Calculated properties

α-cristobalite SiO2(101) with 4.9 single silanols per nm², reaction O-AlMe(OiPr)* + OH → O-Al(OH)(OiPr)* + Me (ligand's substitution by a radical; following O-H* + AlMe2(OiPr) → O-AlMe(OiPr)* + CH4; the grafted Al is bonded to one O and one OH of the surface), 1.63 nm² cell / transition-state theory on rev-vdW-DF2//r2SCAN+rVV10 (remark: not checked against measurements; a barrierless path may exist; an electron probably moves on adsorption; the saddle may be that of another motion; the surface has already gained unpaired spins) / log10 of the rate constant of crossing the barrier in s⁻¹ (from the adsorbed state, 100 °C) 7.4 / log10 of the rate constant of crossing the barrier in s⁻¹ (from the adsorbed state, 200 °C) 8.5 / log10 of the rate constant of crossing the barrier in s⁻¹ (from the adsorbed state, 300 °C) 9.2 / log10 of the rate constant of crossing the barrier in s⁻¹ (from the adsorbed state, 400 °C) 9.7
β-Si3N4(0001) slab with 6.0 OH and 6.0 NH surface sites per nm², reaction O-H* + InMe3 → O-InMe2* + CH4 (first ligand exchange), simulation cell of area 1.50 nm² / transition-state theory on rev-vdW-DF2//r2SCAN+rVV10 (remark: r2SCAN+rVV10 missed its lab check on barriers) / log10 of the rate constant of crossing the barrier in s⁻¹ (from the adsorbed state, 300 °C) 9.7 / log10 of the rate constant of crossing the barrier in s⁻¹ (from the adsorbed state, 400 °C) 10.3
hydroxylated m-HfO2(-111) surface bearing 2.3 terminal and 2.3 bridging OH plus 2.3 H2O per nm², reaction O-H* + AlMe2(OiPr) → O-AlMe(OiPr)* + CH4 (first ligand exchange), surface supercell of 1.31 nm² / transition-state theory on RPBE//r2SCAN+rVV10 (remark: r2SCAN+rVV10 missed its lab check on barriers; other bonds change too) / log10 of the rate constant of crossing the barrier in s⁻¹ (from the adsorbed state, 100 °C) 3.7 / log10 of the rate constant of crossing the barrier in s⁻¹ (from the adsorbed state, 200 °C) 5.6 / log10 of the rate constant of crossing the barrier in s⁻¹ (from the adsorbed state, 300 °C) 6.8 / log10 of the rate constant of crossing the barrier in s⁻¹ (from the adsorbed state, 400 °C) 7.6
GaN(10-10), with one NH2 on each top Ga and one H on each top N, reaction NH2* + H2O2 → OOH* + NH3 (surface group's replacement), 0.99 nm² cell / transition-state theory on HSE06-D3(BJ)//r2SCAN+rVV10 (remark: not checked against measurements) / log10 of the rate constant of crossing the barrier in s⁻¹ (from the adsorbed state, 300 °C) 3.9 / log10 of the rate constant of crossing the barrier in s⁻¹ (from the adsorbed state, 400 °C) 5.1
Si(100)-(2×1), with one NH2 and one H on each dimer, and every NH2 on the same side of the row, reaction N-H* + AlCl3 → N-AlCl2* + HCl (first ligand exchange), 1.18 nm² cell / transition-state theory on HSE06-D3(BJ)//r2SCAN+rVV10 with a CCSD(T) cluster correction (remark: r2SCAN+rVV10 missed its lab check on barriers; the products lie above the transition state; the saddle may be that of another motion) / log10 of the rate constant of crossing the barrier in s⁻¹ (from the adsorbed state, 100 °C) 2.8 / log10 of the rate constant of crossing the barrier in s⁻¹ (from the adsorbed state, 200 °C) 5.1 / log10 of the rate constant of crossing the barrier in s⁻¹ (from the adsorbed state, 300 °C) 6.6 / log10 of the rate constant of crossing the barrier in s⁻¹ (from the adsorbed state, 400 °C) 7.7
O-covered Re(0001) (1.0 O atoms per nm² on the terrace), etch step *Re + *O → ReO(g) (the Re is an adatom, and takes O from the terrace), cell area 1.05 nm² / transition-state theory on rev-vdW-DF2//r2SCAN+rVV10 (remark: not checked against measurements; the products lie above the transition state) / log10 of the rate constant of crossing the barrier in s⁻¹ (25 °C) -12.3 / log10 of the rate constant of crossing the barrier in s⁻¹ (250 °C) -1.2 / log10 of the rate constant of crossing the barrier in s⁻¹ (600 °C) 4.8
a-Ta2O5 surface, OH coverage 4.7 nm⁻², reaction O-AlMe(OiPr)* + H2O → O-Al(OH)(OiPr)* + CH4 (co-reactant's ligand exchange; following O-H* + AlMe2(OiPr) → O-AlMe(OiPr)* + CH4; the grafted Al is bonded to one O and one OH of the surface), surface supercell of 1.27 nm² / transition-state theory on rev-vdW-DF2//r2SCAN+rVV10 (remark: r2SCAN+rVV10 missed its lab check on barriers; one patch of a glass that a learned potential made) / log10 of the rate constant of crossing the barrier in s⁻¹ (from the adsorbed state, 300 °C) 5.2 / log10 of the rate constant of crossing the barrier in s⁻¹ (from the adsorbed state, 400 °C) 6.3
otherwise clean Ge(001)-2×1, reaction NH* → N* + H* (decomposition of an adsorbed fragment; the group's H moves to a surface Ge atom that is bonded to its site) bridging neighbouring atoms of two dimers in one row (Ge and Ge), 2.56 nm² cell / transition-state theory on HSE06-D3(BJ)//r2SCAN+rVV10 (remark: r2SCAN+rVV10 missed its lab check on barriers; the surface rearranged as it relaxed) / log10 of the rate constant of crossing the barrier in s⁻¹ (300 °C) -8.5 / log10 of the rate constant of crossing the barrier in s⁻¹ (400 °C) -5.3 / log10 of the rate constant of crossing the barrier in s⁻¹ (500 °C) -2.9